DFT results

1. diamond cubic Si, C_Si-N_Si, charge 0, spin 1/2, about C3v symmetry, nucleus: C with 3 Si at 1.90 Å, part of the defect and with the most spin: PBEsol on HSE06 geometries (remark: sensitive to the k-mesh) net unpaired spin inside the atomic Voronoi polyhedron 0.174 electrons